DFT results

1. V_O–N complex near the a-HfO₂/a-InGa₃Zn₂O₈ interface, 0.1 Å from interface 2 on the amorphous HfO₂ side: TASK (remark: one site in one model; a metastable level in HSE06; the glass itself may hold the carrier; the same calculation in HSE06 missed its lab check) (0/-1) charge transition level above the VBM of amorphous InGa₃Zn₂O₈ 0.45 eV
2. low-density non-crystalline InGaZnO₄ (mass density 5.24 g/cm³), O atom (neighbours Ga at 1.87 Å (which has 4 O), Ga at 1.91 Å (5 O), In at 2.14 Å (4 O); 3.65 Å from the defect) at an O vacancy (charge 0; the missing O was bonded to 2 In and 2 Zn; nearest metals In at 2.1 Å, In at 2.1 Å, Zn at 2.5 Å, Zn at 2.6 Å and Ga at 3.7 Å), 1 eV broadening, energies calibrated against the measured ZnO peak: LAK with a full core hole on r2SCAN geometries (remark: not checked against measurements; a learned potential made the glass; includes a lasting rearrangement of the glass) O K-edge absorption cross section at the 1st of 3 peaks 0.94 Mb, cross section at the 2nd of 3 maxima in the O K-edge NEXAFS 1.19 Mb, O K-edge NEXAFS cross section at the 3rd of 3 maxima 0.67 Mb
3. WBr₅ + SiH₃ → WBr₄ + SiH₃Br reaction with all species adsorbed on the Si-terminated (112) surface of the tetragonal phase of WSi₂: rev-vdW-DF2 (remark: this method missed its lab check; further bonds break past the saddle; the top lies below the separated reactants or products) activation energy E_a (reference: reactants adsorbed separately) 0.18 eV
4. gas-phase LaFCl₂ fragmenting into LaCl₂ and atomic fluorine: B2GP-PLYP-D3(BJ)//ωB97X-D3(BJ) (remark: not checked against measurements) bond dissociation energy at 0 K 6.67 eV
5. Ir (space group Fm-3m), kink in a step parallel to the [011] direction on the (100) facet, calculated on vicinal (11 -2 1) with 9.9 Å wide terraces and a kink–kink distance of 8.1 Å, no reconstruction: LDA on rescaled PBEsol geometries (remark: the same calculation in r2SCAN+rVV10 missed its lab check) E_kink 315 meV, average thermal kink spacing estimated at 25 °C for non-interacting kinks 29000 nm, average thermal kink spacing estimated at 200 °C for non-interacting kinks 310 nm, average thermal kink spacing estimated at 400 °C for non-interacting kinks 31 nm
6. the transition state of the gas-phase abstraction AlH(CH3)2 + NH2 → AlH(CH2)(CH3) + NH3, doublet path: ωB97X-D3(BJ) magnitude of ν_imag 1430 cm⁻¹, length of the additional Al-N bond between the two reactants 1.92 Å, Mayer bond order (MBO) of the additional Al–N bond linking the reactants 0.72, Hirshfeld charge of the first reactant fragment 0.07 e, sum of atomic spin populations over the first reactant 0.91
7. gas-phase dissociation GaMe2Br⁺ → GaMeBr + CH3⁺: ωB97M-V//ωB97X-D3(BJ) (remark: not checked against measurements) D(0 K) 3.59 eV
8. the reaction Mo(PhMe)2(g) + 7 chd(g) → Mo(s) + 28/3 C6H6(g) + 8 H2(g), chd: 1,3-cyclohexadiene: CCSD(T) with measured sublimation enthalpies Δ_rH(298 K) -2.06 eV
9. diamond cubic Si, F at a substitutional site (F_Si), q = 0, S = 1/2, F displaced from the lattice site, akin to an interstitial–vacancy complex: HSE06 (partly with r2SCAN force constants) + T-matrix (remark: not checked against measurements; leaves out scattering by the defect's spin or reorientation; rough, as its spin state depends on the k-points; rough, as an atom is too loosely held to be harmonic) ν_res for phonon scattering 2.1 THz
10. free-standing (101) slab of tetragonal (P42/nmc) HfO₂ with 5 cation layers, indexed with a = 3.6 Å, b = 3.6 Å, c = 5.2 Å, 2 × (O → NH) per 45 Å² on each surface: r2SCAN on r2SCAN+rVV10 geometries (remark: not checked against measurements; it may have no barrier to the lower form; only metastable) surface energy γ (mean of both faces, relative to the crystal and free NH3 and H2O at 0 K) 2.02 J/m^2, relative energy ΔE with the bulk m-phase (P21/c) and isolated NH₃ and H₂O at 0 K as reference states 712.4 meV per cation, energy of reaction of the bare film with NH₃ to release H₂O, per O replaced by NH (exothermic if negative) 0.989 eV
11. adsorbate-free β-Si₃N₄(0001), N atom (in C4H11NSi; bonded to 2 C and Si, and to Si of the surface) of reacted SiMe3(NMe2) (split into C4H11NSi (on N and Si), H (on N) and CH3 (on Si)), coverage 0.67 × 10¹⁴ cm⁻²: r2SCAN on r2SCAN+rVV10 geometries (remark: the surface is metastable, as it has a lower form; other products may be lower) ground-state Bader charge of N -1.63 e, Q_Bader of N (final state, incl. core-hole charge) -1.40 e, screening electrons gained by the adsorbate with the core hole (Bader count, which overstates charge transfer) 0.22
12. antipolar orthorhombic (Pbca) ZrO2 with Ge on 6.25% of the cation sites, clamped to the polar phase's (111) plane at -2% biaxial strain, in its own lowest orientation, one quasi-random Zr30Ge2O64 cell: LDA (remark: not checked against measurements) shortest lattice parameter of the pseudocubic cell 4.947 Å, intermediate pseudocubic lattice parameter 4.986 Å, maximum pseudocubic lattice parameter 5.166 Å
13. the transition state of the gas-phase reaction HfCp2Cl2 + SiH(NH2)3 → HfHCpCl2 + Si(NH2)3(cyclo[CHCHCHCHCH]), singlet path; second reactant: a molecular model of a hydride on nitride; surface modeled: silicon nitride: ωB97X-D3(BJ) distance between the Si and C atoms of the bond being made 2.23 Å, Mayer bond order of the forming Si-C bond 0.51
14. amorphous In-Zn oxide (In:Zn = 1:5), O atom (of a hydroxyl; neighbours Zn at 2.06 Å (which has 4 O), Zn at 2.07 Å (4 O), Zn at 2.09 Å (4 O); H at 0.970 Å; 0.97 Å from the defect) at interstitial H (charge +1; as a hydroxyl; nearest metals Zn at 2.4 Å, Zn at 2.5 Å, Zn at 2.5 Å, Zn at 2.6 Å and Zn at 2.7 Å): LAK on r2SCAN geometries (remark: such values missed their lab check; a learned potential made the glass; includes a lasting rearrangement of the glass) ¹⁷O quadrupole coupling constant (C_Q) -6.61 MHz, quadrupolar asymmetry parameter η_Q 0.38
15. amorphous 3:1:2 indium-gallium-zinc oxide, O atom (neighbours Zn at 1.90 Å (which has 4 O), In at 2.05 Å (5 O), In at 2.08 Å (6 O)), quenched structure 7, no defects: LAK ΔSCF on r2SCAN geometries (remark: not checked against measurements; a learned potential made the glass) O 1s binding energy relative to the average for oxygen in the defect-free film -0.22 eV
16. HfCp(NMe2)3 adsorbed on chlorinated rutile TiO2(110), with 2.6 terminal Cl and 2.6 bridging Cl per nm², non-dissociative adsorption, θ = 0.87 nm⁻²: rev-vdW-DF2//r2SCAN+rVV10 (remark: not checked against measurements; the gap nearly closes, so it's sensitive to the cell and method; depends on the slab's thickness) E_slab+ads − E_slab − E_ads,free -1.19 eV
17. decomposition of SiH₄* to SiH₃* + H* on the Co/Si termination of CoSi(100) in the presence of preadsorbed cobalt (20.5 atoms/nm²), 1.17 nm² of surface per periodic cell: optB88-vdW//rev-vdW-DF2 (remark: the same calculation in rev-vdW-DF2 missed its lab check on clean surfaces' barriers; the barrier may be too low, as DFT didn't follow the whole path) transition-state energy relative to the gas-phase reactant -1.59 eV
18. 5-layer stack of BN in Ab Ca Ac Ca Ab stacking, stacking listed bottom to top, anions in uppercase: LDA (remark: not checked against measurements; the LDA lacks long-range dispersion) E_b per interface 10.19 meV Å⁻²
19. gaseous Al(CH3)3, 10 Pa in N₂ diluent (100 Pa): CCSD(T)//PBE0-D3(BJ) (remark: not checked against measurements) log10 of the equilibrium fraction of formula units present as monomers at 100 °C 0.0, log10 of the equilibrium fraction of formula units present as monomers at 200 °C 0.0, log10 of the equilibrium fraction of formula units present as monomers at 300 °C 0.0, log10 of the equilibrium fraction of formula units present as monomers at 400 °C 0.0
20. bare Ru(0001), reaction [C2H3O2]* + Ru(chd)(CO)3 → [C2H3O2]Ru(chd)(CO)2* + CO (Ru(chd)(CO)3 = tricarbonyl(1,3-cyclohexadiene)ruthenium) at a full inhibitor layer of acetic acid (bound by AcOH → C2H3O2* + ½ H2; 7.6 per nm²), less one molecule per cell,, 1.57 nm² cell: rev-vdW-DF2//r2SCAN+rVV10 (remark: not checked against measurements; from a constrained structure, not a true saddle) energy of the transition state with respect to the separated reactants 1.97 eV, energy barrier with respect to the adsorbed state 2.33 eV
21. one Ar atom on free-standing monolayer 1H-MoS2 with one Mo vacancy: HSE06-D3(BJ) on r2SCAN+rVV10 geometries (remark: r2SCAN+rVV10 missed its lab check on the few such cases measured; partly strain, at r2SCAN+rVV10's lattice constant) ΔE_TS for permeation (vs. free gas) 3.72 eV
22. surface Si vacancy on Si-terminated TaSi₂(10-11) (C40 structure), surface atoms displaced to the lowest-energy structure found in the as-cut cell: r²SCAN (remark: not checked against measurements; its lowest form is 2 × Si vacancy plus Si adatom; a lower path may exist) Vineyard pre-exponential factor of the jump rate along [010] 71 THz, imaginary frequency at the top of the migration barrier along [010], given as a positive number 4.8 THz
23. the gas-phase insertion ZrF4 + SiCl2 → Zr(SiCl2F)F3: CCSD(T)//ωB97X-D3(BJ) (remark: the same calculation in ωB97M-V missed its lab check on transition metals' reaction enthalpies) reaction enthalpy ΔH_r (298 K) -58.7 kJ mol⁻¹
24. Ru₂Si (space group Pnma), native Si interstitial (Siᵢ): PBEsol + transition-state theory with r2SCAN vibrations (remark: the same calculation in r2SCAN missed its lab check on diffusion in compounds; a lower path may exist) log10 of the defect diffusion coefficient along the c axis in cm²/s at 300 °C -9.8